Q: What does HSE06 hybrid DFT give for C on N's site next to C on Si's site in β-Si3N4 in P63/m (charge +2, spin 1/2, on the N site with 3 Si at a mean 1.73 Å, about Cs symmetry, nucleus: N with 3 Si at 1.73 to 1.76 Å, 3.04 Å from the atom with the most spin, mean of 2 alike)?
A: The ¹⁴N Fermi contact hyperfine constant is 2.93 MHz, the b(¹⁴N) in A∥ = a + 2b is 1.16 MHz, the e²Qq/h (¹⁴N) is -1.99 MHz, the EFG asymmetry (Vxx − Vyy)/Vzz is 0.03, the Voronoi atomic spin population ρ is 0.021 electrons and the atomic s spin population ρs (PAW sphere) is 0.001 electrons.